Simulation summary

Compound  Space group  Case  Functional  Remark  Result
Al(C2H5)Cl2* ⟶ Al(C2H5)Cl* + Cl* at the Al-terminated (110) facet of γ-phase TiAl  -  -  rev-vdW-DF2  this method missed its lab check  activation barrier relative to the adsorbed reactant 0.20 eV; transition-state energy referenced to the vapor-phase reactant -1.60 eV
the gas-phase dissociation HfCl2I → HfCl2 + I  -  -  PBE0-D3(BJ)//ωB97X-D3(BJ)  not checked against measurements; includes a large, rough spin-orbit shift  ΔE_diss(0 K) 3.76 eV
HfZrO4  Pc  N in an interstitial position, polar orthorhombic phase, Hf and Zr in alternate (001) planes, charge +3, C1 symmetry, local vibrational mode: the highest of 2  r2SCAN meta-GGA  its lab check passed, but had no case like this  change in harmonic vibrational frequency on ¹⁵N labelling of the ¹⁴N atom of the defect -25.9 cm⁻¹
gas-phase reaction SnH2I2 → SnHI2 + H  -  -  PBE0-D3(BJ)  -  bond dissociation enthalpy (BDE) at 298 K 272.9 kJ/mol; reaction entropy at a temperature of 298 K and a pressure of 1 bar 123 J/(mol K)
amorphous InGaZnO4 of low density (5.53 g/cm³)  -  O atom (bonded to 1 In, 1 Ga and 1 Zn; 3.19 Å from the defect) at interstitial H (charge +1; as a hydroxyl; nearest metals Zn at 2.5 Å, In at 2.6 Å, In at 2.6 Å, In at 2.7 Å and Ga at 2.9 Å)  r2SCAN meta-GGA  such values missed their lab check; a learned potential made the glass  ¹⁷O quadrupolar coupling constant C_Q 5.48 MHz; η (EFG) 0.66
amorphous TiO2 with 4.1 OH per nm²  -  reaction O-H* + MoO2Cl2 → O-MoO2Cl* + HCl at a full inhibitor layer of trimethoxy(propyl)silane (bound by Si(nPr)(OMe)3 + H* → SiC5H13O2* + CH4O; 2.0 per nm²), 1.46 nm² cell  optB88-vdW//r2SCAN+rVV10  not checked against measurements; from a constrained structure, not a true saddle; one patch of a glass that a learned potential made; the products lie above the transition state  TS energy relative to separated reactants -0.78 eV; ETS(inhibited) − ETS(uninhibited), each at its best site 0.00 eV
an isolated pair of neutral Ca and Zr atoms  -  lowest electronic state found, relative to the separate atoms  scalar-relativistic LDA  not checked against measurements  interaction potential at an internuclear distance of 0.6 Å 822.3 eV; interaction potential at an internuclear distance of 0.7 Å 503.7 eV; interaction potential at an internuclear distance of 0.8 Å 314.9 eV; interaction potential at an internuclear distance of 0.9 Å 196.4 eV; interaction potential at an internuclear distance of 1 Å 126.6 eV; interaction potential at an internuclear distance of 1.1 Å 82.87 eV
elementary step *SiH2OC(CH3)(CHC(CH3)(O)) → *acac + *SiH2 over PtSi(011) (Si-terminated, cell with b < a < c)  -  acac: acetylacetonate  harmonic transition-state theory on r2SCAN+rVV10//rev-vdW-DF2  the same calculation in rev-vdW-DF2 missed its lab check on barriers; a much lower path may exist  log₁₀ of the forward rate constant kf (s⁻¹) at 200 °C 1.0; log₁₀ of the forward rate constant kf (s⁻¹) at 300 °C 3.4; log₁₀ of the forward rate constant kf (s⁻¹) at 400 °C 5.1; log10 of the reverse rate constant in s⁻¹ at 300 °C, per site at unit coverages 4.7
ScAl7N8  Cm  W in an interstitial position, ordered phase of the alloy  r2SCAN meta-GGA  the spin is unsure; a lower state may be missing  number of unpaired electrons (q = +6) 0.0; number of unpaired electrons (q = +5) 1; number of unpaired electrons (q = +4) 2; number of unpaired electrons (q = +3) 3; number of unpaired electrons (q = +1) 1; number of unpaired electrons (q = 0) 0.0
α-cristobalite SiO2(101) surface with 4.9 single silanols/nm²  -  etch step (*CH2)SiF2(CH3) + HF(g) + NH3(g) → *CH3 + NH3(g) + SiF3(CH3)(g) (HF breaking the last Si-C back bond, with NH3 as the proton's relay), 1.63 nm² surface cell  HSE06-D3(BJ)//r2SCAN+rVV10 with a CCSD(T) cluster correction  r2SCAN+rVV10 missed its lab check on barriers; a higher saddle may lie on the way; a lower adsorbed state, with the proton already passed, may exist; the saddle covers only a later part of the step  E(TS) − E(adsorbed reactants) 1.58 eV
the Σ19 (532)[-111] symmetric tilt grain boundary in bcc Mo  -  -  PBEsol + Landauer transport  the same calculation in r2SCAN missed its lab check  resistance-area product 0.744 fΩ m²; electron reflection coefficient R (mean) 48.0 %; conductance per area from the Landauer formula 0.6447 ×10¹⁵ S/m²
Br-covered NiAl(110) (4.3 Br/nm² on the terrace)  -  etch step *AlBr + *Br → AlBr2(g) (the Al is an adatom, and takes Br from the terrace), 0.92 nm² surface cell  RPBE//r2SCAN+rVV10  not checked against measurements  activation barrier -0.02 eV; reverse reaction barrier with the products still adsorbed 0.31 eV